Relaxed structures from a DFT study of these cases:
- C on O's site with added H near the interface of amorphous HfO2 on amorphous InGaZn4O7
- C on O's site near the interface of amorphous HfO2 on amorphous InGaZn4O7

They can include metastable forms and reference structures, such as a clean host or a free molecule. Learned potentials proposed many of the starting structures, and made any amorphous part.

A periodic cell (Ga11Hf40In11O157Zn44), relaxed in r2SCAN:
263
Lattice="11 0 0 0 11 0 0 0 26.5684" pbc="T T T"
O 4.373 8.621 0.114
O 10.949 7.174 0.526
O 2.929 6.5 0.639
O 9.691 9.531 0.799
In 1.367 2.58 0.871
O 6.742 8.967 0.92
Zn 7.327 7.106 1.112
O 1.897 10.034 1.094
Zn 0.044 10.851 1.16
O 6.145 5.565 1.295
Zn 5.854 1.818 1.427
O 1.247 4.537 1.481
Zn 2.89 8.386 1.469
O 5.182 10.983 1.524
In 7.948 10.509 1.602
Zn 4.386 5.99 1.976
Zn 3.328 0.116 2.104
O 10.782 1.603 2.057
Zn 10.11 7.888 2.172
O 7.74 1.46 2.254
O 2.549 1.854 2.457
O 5.271 3.297 2.483
Zn 5.531 9.12 2.552
O 8.811 4.136 2.687
Zn 6.827 4.373 2.73
Ga 9.207 2.378 2.824
O 8.371 7.263 2.78
O 4.205 7.798 2.86
Zn 1.412 5.191 3.253
O 3.4 5.418 3.601
O 0.03 6.498 3.634
O 7.014 9.967 3.586
Zn 0.921 1.853 3.744
In 3.681 3.213 3.751
O 10.247 9.177 3.84
O 3.917 10.567 3.945
In 8.958 5.714 4.149
Zn 5.718 0.236 4.379
O 1.656 3.534 4.429
O 9.881 1.867 4.532
O 2.136 8.332 4.484
Zn 8.171 8.725 4.535
O 6.997 4.882 4.639
Ga 3.567 7.018 4.628
Ga 0.35 7.942 4.748
Zn 10.113 10.925 4.707
O 5 2.067 5.004
O 1.206 0.274 5.053
Ga 2.682 10.004 5.13
Zn 6.343 3.357 5.559
O 8.224 7.182 5.694
O 5.024 7.367 5.689
Zn 0.99 4.675 5.932
O 9.993 4.943 5.874
O 8.832 10.303 6.035
Zn 9.511 3.052 6.145
Zn 6.473 6.121 6.171
O 2.354 6.068 6.26
O 5.939 10.83 6.375
Ga 1.132 1.322 6.624
O 0.055 7.901 6.554
O 7.726 2.38 6.733
Zn 5.329 8.953 6.746
Zn 4.631 1.341 6.762
O 3.223 9.402 6.828
Ga 7.656 0.465 6.87
O 0.425 2.972 6.927
O 5.313 4.463 6.956
O 2.809 1.046 7.326
Zn 10.144 9.513 7.339
In 9.416 6.524 7.356
Zn 3.644 5.235 7.507
Zn 1.932 7.615 7.555
O 0.034 0.249 7.664
O 7.583 5.503 8.041
O 6.31 8.288 8.363
Ga 2.615 10.399 8.374
In 6.538 3.615 8.531
O 5.14 1.985 8.551
O 7.723 0.208 8.674
Zn 0.617 3.834 8.734
O 9.389 8.34 8.745
O 10.663 5.531 8.768
O 3.441 6.829 8.869
O 1.424 9.045 8.861
O 2.581 4.077 8.966
Zn 3.302 2.306 9.306
Ga 0.154 0.846 9.41
Zn 4.601 8.285 9.412
Zn 5.762 0.426 9.464
O 4.145 10.186 9.532
In 6.705 6.388 9.73
O 1.987 0.752 9.756
O 10.622 2.529 9.791
In 7.703 9.282 9.759
O 5.342 4.795 10.203
In 10.886 8.871 10.329
Zn 8.316 1.281 10.378
O 10.054 10.822 10.432
O 7.355 3.021 10.493
In 3.32 5.468 10.488
Ga 10.245 5.817 10.51
O 5.965 8.016 10.906
O 8.393 5.98 10.998
O 6.871 10.917 10.967
O 4.038 1.904 11.25
O 0.478 7.041 11.162
In 3.177 10.879 11.352
O 8.909 8.77 11.505
Zn 5.627 3.2 11.621
Zn 10.825 2.526 11.743
Zn 8.465 4.08 11.765
O 10.445 4.448 11.75
O 1.515 9.729 11.944
O 2.355 4.617 12.191
O 3.726 6.939 12.225
Zn 2 7.885 12.226
O 9.138 1.608 12.271
Zn 2.769 2.736 12.432
Zn 9.231 10.511 12.375
Zn 8.381 7.276 12.58
Ga 5.167 8.051 12.609
Zn 6.191 10.988 12.728
O 4.577 9.91 12.782
O 1.109 1.731 12.927
Zn 0.618 5.407 13.046
O 6.205 1.887 13.331
O 5.168 4.229 13.339
Zn 3.582 5.326 13.608
O 6.63 7.352 13.571
Zn 0.937 10.641 13.676
Ga 8.066 1.915 13.757
O 8.195 3.866 13.754
O 7.792 10.895 13.824
O 9.534 6.374 13.888
O 1.391 7.085 13.873
Zn 6.636 5.171 14.011
O 10.17 9.709 13.995
O 3.181 2.623 14.398
Zn 10.64 7.873 14.415
O 0.257 4.32 14.641
Zn 4.047 10.128 14.744
Hf 1.198 2.523 14.938
O 4.521 8.162 14.882
O 2.188 9.611 14.889
Hf 5.114 2.409 14.985
Hf 9.414 4.92 15.329
O 9.124 1.45 15.352
O 0.875 0.662 15.458
O 3.085 5.682 15.471
Hf 2.534 7.642 15.529
Hf 8.696 10.062 15.472
O 10.054 2.523 15.729
O 7.154 5.885 15.71
Hf 6.421 7.767 15.692
O 4.514 0.612 15.83
O 8.579 8.119 15.842
O 5.062 3.978 16.213
O 0.618 7.99 16.24
O 6.689 9.773 16.247
O 6.721 1.748 16.282
O 8.116 3.925 16.532
O 1.851 3.194 16.763
O 10.095 9.99 16.826
Hf 1.226 10.229 16.86
O 9.863 5.904 17.069
Hf 3.302 4.567 17.166
O 5.394 6.956 17.255
O 2.858 8.804 17.262
Hf 5.871 0.301 17.4
Hf 8.648 2.206 17.432
Hf 6.6 4.863 17.55
Hf 10.112 7.854 17.547
O 1.978 0.656 17.966
O 10.287 1.05 18.221
O 2.781 6.224 18.207
O 7.731 0.487 18.417
O 10.217 3.495 18.363
Hf 0.934 2.25 18.47
Hf 4.123 7.856 18.521
O 4.836 4.444 18.61
O 7.338 3.187 18.691
O 0.305 9.316 18.725
O 4.933 9.84 18.669
O 7.73 6.044 18.802
O 8.657 8.695 18.775
O 5.04 1.564 19.033
O 2.324 3.819 19.155
O 0.146 6.727 19.23
Hf 9.539 5.145 19.284
Hf 9.46 10.585 19.38
O 5.62 7.453 19.913
Hf 4.183 3.253 20.111
Hf 1.795 5.641 20.068
Hf 7.67 7.75 20.273
O 2.474 10.383 20.305
Hf 4.421 10.977 20.296
O 2.879 7.589 20.374
O 0.836 1.98 20.487
Hf 7.279 2.177 20.504
Hf 1.151 8.863 20.482
O 9.066 1.248 20.635
O 8.677 3.832 20.749
O 0.03 4.675 20.758
O 8.989 6.488 20.995
O 10.914 10.437 20.976
O 8.455 9.575 21.134
O 6.258 0.48 21.171
O 3.477 1.596 21.229
O 5.84 3.512 21.166
O 3.49 4.972 21.175
Hf 10.23 2.745 21.49
Hf 4.751 7.492 21.746
O 4.688 9.552 21.791
Hf 1.709 0.64 21.862
O 10.884 8.016 22.038
O 6.739 8.139 22.171
O 1.404 6.041 22.289
Hf 10.198 5.895 22.506
O 1.794 9.571 22.535
O 5.817 5.987 22.617
O 7.623 2.451 22.678
Hf 9.857 9.909 22.73
Hf 6.5 10.181 22.71
O 10.882 1.164 22.854
O 1.814 3.196 22.99
Hf 6.553 4.153 23.034
Hf 2.927 4.732 23.139
O 10.345 3.905 23.188
O 3.514 7.259 23.335
O 8.305 5.52 23.495
Hf 1.47 7.825 23.466
O 8.267 10.923 23.48
O 4.627 3.6 23.674
O 8.837 8.358 23.789
O 2.261 0.814 23.9
O 5.698 0.587 24.116
Hf 7.137 7.163 24.096
Hf 0.543 2.396 24.48
O 10.921 6.715 24.472
O 5.979 8.901 24.476
O 0.005 9.587 24.537
Hf 7.718 1.524 24.646
Hf 4.032 1.936 24.818
Zn 9.191 4.131 24.904
O 2.457 5.647 24.888
O 9.537 2.061 25.019
O 7.242 3.611 24.988
O 5.622 6.125 25.216
O 2.2 8.435 25.254
Hf 1.906 10.441 25.433
Hf 3.911 7.145 25.456
O 2.396 2.84 25.619
Hf 9.861 8.17 25.616
O 0.012 4.063 25.749
O 3.752 0.126 25.84
O 8.195 7.095 25.908
O 0.702 0.923 26.126
Hf 5.575 10.163 26.083
O 7.298 0.334 26.255
O 5.188 2.574 26.28
Zn 5.933 4.414 26.273
Hf 1.071 5.673 26.405

A periodic cell (CGa11HHf40In11O156Zn44, charge -1), relaxed in r2SCAN:
264
Lattice="11 0 0 0 11 0 0 0 26.5684" pbc="T T T"
O 4.392 8.591 0.142
O 10.944 7.1 0.558
O 2.945 6.459 0.669
In 1.461 2.505 0.838
O 6.77 8.946 0.922
O 9.713 9.48 0.874
Zn 0.148 10.772 1.05
Zn 7.342 7.087 1.116
O 6.173 5.528 1.315
Zn 5.904 1.769 1.428
O 1.867 9.952 1.444
O 1.274 4.465 1.472
Zn 2.863 8.35 1.463
O 5.169 10.956 1.515
In 7.985 10.489 1.594
O 10.853 1.56 2.02
Zn 4.432 6.01 1.976
Zn 3.324 0.047 2.137
Zn 10.159 7.916 2.183
O 7.804 1.428 2.3
O 2.625 1.846 2.461
Zn 5.534 9.125 2.517
O 5.402 3.216 2.577
O 8.894 4.116 2.682
Zn 6.918 4.349 2.704
Ga 9.296 2.352 2.777
O 8.42 7.249 2.78
O 4.231 7.788 2.884
Zn 1.474 5.175 3.209
O 3.456 5.399 3.597
O 0.115 6.509 3.646
O 7.037 9.954 3.584
Zn 0.985 1.832 3.704
In 3.736 3.198 3.733
O 10.255 9.179 3.906
O 3.981 10.585 3.997
In 9.031 5.716 4.121
Zn 5.775 0.223 4.403
O 1.716 3.516 4.419
O 9.957 1.876 4.514
Zn 8.211 8.728 4.5
O 7.078 4.887 4.622
Ga 3.595 7.019 4.626
O 2.187 8.366 4.551
Zn 10.148 10.942 4.734
Ga 0.405 7.961 4.76
O 5.027 2.06 5.038
O 1.267 0.301 5.079
Ga 2.737 10.035 5.165
Zn 6.373 3.361 5.486
O 8.272 7.206 5.668
O 5.041 7.379 5.712
Zn 1.044 4.701 5.882
O 10.042 4.97 5.854
Zn 9.562 3.073 6.107
Zn 6.52 6.149 6.102
O 8.877 10.372 6.09
O 2.388 6.102 6.184
O 5.992 10.838 6.395
Ga 1.187 1.37 6.626
O 0.099 7.952 6.568
O 7.767 2.421 6.716
Zn 4.685 1.322 6.787
Zn 5.311 8.96 6.816
Ga 7.682 0.5 6.932
O 0.474 3.023 6.897
O 5.342 4.49 6.874
O 3.275 9.496 6.883
In 9.459 6.597 7.322
O 2.853 1.132 7.375
Zn 3.717 5.343 7.445
Zn 10.214 9.587 7.381
Zn 1.992 7.703 7.537
O 0.051 0.36 7.669
O 7.615 5.548 7.953
In 6.562 3.68 8.441
O 6.276 8.349 8.4
O 5.213 2.03 8.536
Ga 2.668 10.483 8.477
O 7.693 0.301 8.741
Zn 0.657 3.94 8.68
O 10.699 5.619 8.71
O 3.468 6.92 8.728
O 9.382 8.413 8.741
O 1.413 9.151 8.812
O 2.611 4.182 8.865
Zn 3.3 2.391 9.227
Ga 0.224 0.977 9.413
Zn 5.76 0.518 9.604
In 6.75 6.511 9.598
Zn 4.572 8.324 9.648
O 4.18 10.259 9.622
O 2.034 0.82 9.801
O 10.706 2.664 9.768
In 7.721 9.379 9.827
O 5.329 4.965 10.015
In 10.926 9.002 10.318
O 7.348 3.186 10.421
In 3.259 5.588 10.399
Ga 10.289 5.976 10.448
O 10.089 10.939 10.356
Zn 8.206 1.393 10.498
O 8.448 6.155 10.862
O 6.24 8.068 10.913
O 0.56 7.163 11.031
O 4.005 2.182 11.08
O 6.905 10.974 11.089
Zn 5.503 3.457 11.376
In 3.344 0.049 11.543
O 3.74 7.36 11.535
O 9.009 8.922 11.522
Zn 10.762 2.692 11.718
Zn 8.44 4.312 11.657
O 10.463 4.621 11.7
O 1.548 9.918 11.935
O 2.372 4.758 12.12
Zn 2.052 8.072 12.112
O 9.145 1.686 12.277
Zn 9.452 10.717 12.255
Zn 2.68 2.74 12.438
Zn 8.245 7.457 12.535
Ga 5.19 8.012 12.548
O 4.747 9.808 12.624
H 6.442 2.119 12.693
O 0.946 1.926 12.992
Zn 0.63 5.497 13.034
Zn 6.428 10.832 13.04
O 5.047 4.099 13.185
O 6.485 6.957 13.371
O 3.513 0.933 13.499
O 8.279 4.207 13.584
C 6.528 1.685 13.714
O 1.46 7.182 13.712
Zn 1.117 10.935 13.704
Zn 3.425 5.009 13.814
Ga 8.329 2.315 13.941
O 9.506 6.786 13.898
O 10.204 10.037 13.907
Zn 6.499 5.02 13.952
O 7.185 9.401 14.242
Zn 10.793 8.169 14.271
O 2.807 3.209 14.422
O 10.995 4.471 14.645
Zn 4.068 10.259 14.555
O 4.49 8.133 14.651
Hf 4.667 2.2 14.752
O 2.193 9.706 14.899
Hf 0.918 2.688 15.007
O 9.644 1.933 15.235
Hf 9.276 5.32 15.304
Hf 2.567 7.711 15.419
Hf 8.716 10.181 15.37
O 3.025 5.75 15.543
Hf 6.469 7.797 15.477
O 1.047 0.825 15.606
O 7.219 5.891 15.594
O 4.747 0.64 16.038
O 5.003 3.756 16.09
O 0.629 7.913 16.128
O 8.451 8.311 16.167
O 8.193 3.85 16.297
O 7.632 0.509 16.434
O 10.248 9.98 16.622
O 1.753 3.288 16.823
Hf 1.318 10.268 16.866
O 5.357 6.56 17.021
O 5.874 9.101 16.957
Hf 8.796 2.12 17.188
Hf 3.326 4.587 17.189
O 9.8 6.021 17.159
O 2.894 8.744 17.202
Hf 6.574 4.717 17.369
Hf 10.117 8.008 17.477
Hf 5.895 0.046 17.631
O 1.959 0.671 18.107
O 10.248 3.503 18.108
Hf 4.471 7.91 18.185
O 10.176 1.017 18.285
O 7.243 2.824 18.308
O 2.98 6.214 18.39
Hf 0.913 2.273 18.526
O 4.879 4.256 18.54
O 0.331 9.379 18.653
O 7.649 5.8 18.765
O 8.762 8.634 18.933
O 4.76 9.876 18.937
O 7.512 0.234 18.957
O 5.107 1.471 19.205
O 2.321 3.779 19.221
Hf 9.54 5.097 19.187
O 0.296 6.839 19.343
Hf 9.377 10.582 19.543
O 5.617 7.412 19.84
Hf 4.196 3.206 20.107
Hf 1.838 5.651 20.113
Hf 7.2 1.959 20.262
Hf 7.652 7.662 20.294
O 8.622 3.616 20.387
Hf 1.06 8.742 20.383
O 0.625 1.975 20.536
Hf 4.358 10.942 20.538
O 2.397 10.279 20.567
O 10.926 4.654 20.744
O 2.73 7.543 20.687
O 8.971 1.098 20.817
O 8.971 6.381 20.947
O 5.908 3.368 21.121
O 10.874 10.317 21.056
O 3.334 1.632 21.187
O 3.575 4.969 21.214
O 8.346 9.494 21.292
O 6.171 0.484 21.407
Hf 9.989 2.713 21.57
Hf 4.687 7.346 21.68
Hf 1.581 0.687 21.843
O 4.708 9.417 21.884
O 10.951 7.953 22.072
O 6.706 7.957 22.166
O 1.399 5.896 22.336
Hf 10.215 5.866 22.475
O 5.757 5.848 22.647
O 7.885 2.507 22.695
Hf 6.595 10.015 22.704
Hf 9.882 9.838 22.848
O 10.831 1.119 22.95
O 1.741 3.215 22.954
Hf 6.556 4.03 22.975
O 1.629 9.694 23.017
O 10.307 3.907 23.208
Hf 2.957 4.641 23.16
O 3.578 7.254 23.381
O 8.283 5.455 23.452
Hf 1.546 7.681 23.458
O 4.633 3.448 23.632
O 8.281 10.855 23.565
O 2.355 0.961 23.793
O 8.838 8.232 23.783
Hf 7.105 7.048 24.098
O 5.729 0.571 24.226
Hf 0.54 2.438 24.483
O 10.965 6.697 24.489
O 6.058 8.863 24.507
Hf 7.763 1.478 24.66
O 10.77 9.657 24.749
Hf 4.064 1.851 24.851
Zn 9.142 4.11 24.903
O 2.465 5.643 24.874
O 7.181 3.549 24.984
Hf 1.835 10.4 25.019
O 9.548 2.067 25.123
O 5.595 6.087 25.26
O 2.14 8.378 25.287
Hf 3.908 7.133 25.487
O 2.401 2.886 25.579
Hf 9.847 8.076 25.646
O 10.991 4.081 25.741
O 3.667 10.994 25.762
O 8.182 6.981 25.916
O 0.815 0.863 26.054
Hf 5.563 10.153 26.064
O 7.287 0.357 26.319
Zn 5.905 4.372 26.273
O 5.105 2.574 26.379
Hf 1.085 5.632 26.404

A periodic cell (CGa11HHf40In11O156Zn44, charge +1), relaxed in r2SCAN:
264
Lattice="11 0 0 0 11 0 0 0 26.5684" pbc="T T T"
O 4.395 8.621 0.137
O 10.949 7.119 0.561
O 2.958 6.468 0.659
In 1.47 2.523 0.849
O 6.778 8.964 0.897
O 9.709 9.498 0.873
Zn 0.138 10.794 1.044
Zn 7.343 7.104 1.111
O 6.176 5.55 1.314
Zn 5.901 1.794 1.431
Zn 2.857 8.363 1.441
O 1.875 9.977 1.371
O 1.294 4.48 1.483
O 5.179 10.975 1.531
In 7.98 10.509 1.586
O 10.85 1.57 2.016
Zn 4.419 5.987 1.964
Zn 3.323 0.051 2.124
Zn 10.152 7.917 2.18
O 7.787 1.436 2.315
O 2.619 1.845 2.469
Zn 5.54 9.116 2.482
O 5.375 3.252 2.561
O 8.888 4.115 2.67
Zn 6.914 4.357 2.691
Ga 9.29 2.353 2.768
O 8.412 7.247 2.786
O 4.234 7.786 2.855
Zn 1.458 5.152 3.239
O 3.441 5.402 3.607
O 7.037 9.933 3.567
Zn 0.98 1.823 3.708
In 3.724 3.198 3.733
O 0.093 6.468 3.655
O 10.273 9.141 3.885
O 3.959 10.557 3.986
In 9.028 5.693 4.118
Zn 5.761 0.208 4.341
O 9.952 1.852 4.501
O 1.712 3.497 4.452
O 2.182 8.316 4.549
Zn 8.2 8.675 4.46
O 7.074 4.864 4.619
Ga 3.627 7.035 4.57
Zn 10.153 10.913 4.668
Ga 0.397 7.915 4.759
O 5.023 2.032 5.004
O 1.255 0.268 5.069
Ga 2.72 9.998 5.151
Zn 6.353 3.339 5.453
O 8.257 7.17 5.673
O 5.035 7.349 5.702
Zn 1.024 4.641 5.932
O 10.03 4.921 5.861
O 8.88 10.346 6.024
Zn 9.545 3.03 6.087
Zn 6.51 6.113 6.098
O 2.349 6.044 6.27
O 5.982 10.805 6.355
Ga 1.167 1.305 6.629
O 0.075 7.898 6.562
Zn 4.648 1.274 6.729
O 7.749 2.386 6.693
Zn 5.341 8.948 6.734
Ga 7.678 0.469 6.848
O 0.425 2.937 6.937
O 5.346 4.46 6.88
O 3.263 9.447 6.866
In 9.451 6.515 7.312
Zn 10.149 9.521 7.306
O 2.84 1.087 7.378
Zn 3.684 5.229 7.45
Zn 1.991 7.602 7.521
O 0.126 0.204 7.693
O 7.612 5.477 7.991
O 6.32 8.273 8.335
In 6.592 3.592 8.402
O 5.223 1.97 8.474
Ga 2.629 10.401 8.451
O 7.766 0.203 8.643
Zn 0.621 3.822 8.735
O 10.668 5.517 8.739
O 9.387 8.324 8.702
O 3.518 6.819 8.822
O 2.583 4.089 8.854
O 1.496 8.973 8.864
Zn 3.291 2.302 9.178
Ga 0.229 0.855 9.429
Zn 4.609 8.3 9.446
Zn 5.739 0.436 9.479
In 6.688 6.385 9.626
O 4.17 10.188 9.563
In 7.694 9.261 9.728
O 2.026 0.717 9.804
O 10.622 2.515 9.817
O 5.34 4.796 10.098
In 10.915 8.828 10.231
Zn 8.238 1.239 10.3
O 7.373 3.034 10.392
In 3.3 5.463 10.424
O 10.123 10.77 10.355
Ga 10.201 5.846 10.454
O 8.367 6.048 10.904
O 5.99 7.917 10.868
O 6.844 10.831 10.921
O 3.995 2.046 11.025
O 0.422 7.049 11.165
Zn 5.536 3.204 11.331
O 8.891 8.776 11.464
In 3.391 10.95 11.509
Zn 8.33 4.186 11.689
O 10.349 4.493 11.722
Zn 10.655 2.581 11.763
O 2.306 4.531 11.983
O 1.62 9.814 11.954
O 3.638 6.895 12.09
O 8.926 1.369 12.224
Zn 2.012 7.967 12.185
Zn 9.491 10.469 12.207
Zn 2.608 2.63 12.372
Zn 8.201 7.35 12.556
Ga 5.117 7.912 12.589
O 4.806 9.761 12.64
H 6.993 2.012 12.674
Zn 6.607 10.652 12.881
O 0.858 1.851 13.022
Zn 0.188 5.614 13.095
C 7.726 1.359 13.159
O 5.405 3.482 13.3
O 6.45 6.877 13.41
O 3.607 0.96 13.451
O 8.241 4.269 13.623
Zn 2.888 5.307 13.645
Zn 1.126 10.881 13.692
O 1.424 7.053 13.802
O 9.559 6.762 13.894
O 10.216 9.989 13.907
Zn 6.395 4.991 13.97
O 7.208 9.322 14.24
O 2.72 3.301 14.368
Zn 10.828 8.175 14.394
Ga 8.344 2.584 14.539
Zn 4.095 10.272 14.556
Hf 4.441 2.391 14.724
O 10.869 4.449 14.7
O 4.514 8.18 14.739
O 2.194 9.642 14.86
Hf 0.825 2.667 15.057
Hf 9.213 5.393 15.383
Hf 8.718 10.177 15.35
O 9.841 1.954 15.491
O 3.046 5.761 15.507
Hf 2.597 7.734 15.517
Hf 6.46 7.802 15.527
O 1.22 0.809 15.57
O 7.185 5.855 15.657
O 4.85 0.721 15.916
O 4.948 3.794 16.127
O 8.502 8.269 16.141
O 8.087 3.652 16.15
O 0.652 7.884 16.21
O 7.641 0.603 16.316
O 10.268 9.981 16.592
O 1.721 3.324 16.806
Hf 1.335 10.319 16.91
O 5.342 6.641 17.05
O 5.947 9.179 16.963
Hf 3.284 4.659 17.201
O 9.754 6.01 17.22
O 2.908 8.854 17.238
Hf 8.795 2.048 17.421
Hf 6.537 4.754 17.445
Hf 10.13 8.03 17.538
Hf 5.912 0.145 17.569
O 2.016 0.734 18.112
O 10.195 3.497 18.2
Hf 4.488 7.995 18.22
O 10.296 0.987 18.31
O 2.948 6.311 18.344
O 7.311 3.049 18.417
Hf 0.94 2.32 18.545
O 4.855 4.361 18.55
O 0.306 9.444 18.693
O 7.656 0.515 18.797
O 7.618 5.881 18.795
O 8.714 8.733 18.9
O 4.81 9.979 18.901
O 5.149 1.562 19.179
O 2.324 3.861 19.187
Hf 9.496 5.131 19.258
O 0.284 6.915 19.332
Hf 9.418 10.613 19.596
O 5.615 7.496 19.851
Hf 4.194 3.271 20.116
Hf 1.825 5.718 20.117
Hf 7.652 7.736 20.301
Hf 7.218 2.068 20.363
Hf 1.085 8.807 20.415
Hf 4.38 0.016 20.514
O 0.684 2.034 20.548
O 8.623 3.726 20.522
O 2.421 10.34 20.568
O 10.949 4.711 20.746
O 2.75 7.596 20.667
O 9.017 1.195 20.802
O 8.99 6.469 20.949
O 5.888 3.466 21.131
O 10.901 10.386 21.087
O 3.367 1.693 21.19
O 3.544 5 21.212
O 8.372 9.568 21.266
O 6.214 0.517 21.353
Hf 10.07 2.774 21.585
Hf 4.689 7.429 21.701
Hf 1.615 0.734 21.879
O 4.712 9.501 21.875
O 10.965 8.015 22.079
O 6.718 8.039 22.165
O 1.399 5.954 22.334
Hf 10.201 5.931 22.508
O 5.755 5.926 22.631
O 7.785 2.514 22.681
Hf 6.587 10.086 22.724
O 1.716 3.236 22.946
Hf 9.901 9.889 22.88
O 10.844 1.176 22.951
Hf 6.549 4.107 22.999
O 1.651 9.739 23.032
O 10.294 3.967 23.222
Hf 2.928 4.669 23.157
O 8.271 5.51 23.443
O 3.578 7.327 23.388
Hf 1.545 7.724 23.483
O 4.624 3.512 23.643
O 8.29 10.903 23.564
O 2.37 0.998 23.815
O 8.851 8.278 23.783
Hf 7.11 7.107 24.1
O 5.728 0.6 24.198
Hf 0.536 2.47 24.509
O 10.952 6.73 24.485
O 6.055 8.908 24.502
Hf 7.749 1.526 24.66
O 10.785 9.693 24.761
Hf 4.07 1.901 24.856
Zn 9.147 4.157 24.929
O 2.449 5.694 24.856
O 7.203 3.606 24.986
O 9.542 2.102 25.108
Hf 1.858 10.433 25.055
O 5.605 6.118 25.246
O 2.137 8.407 25.311
Hf 3.916 7.16 25.484
O 2.408 2.935 25.586
Hf 9.85 8.111 25.659
O 3.684 0.048 25.78
O 10.988 4.111 25.755
O 8.189 7.013 25.911
O 0.815 0.904 26.055
Hf 5.566 10.186 26.067
O 7.281 0.392 26.312
Zn 5.918 4.409 26.275
O 5.14 2.6 26.367
Hf 1.096 5.651 26.419
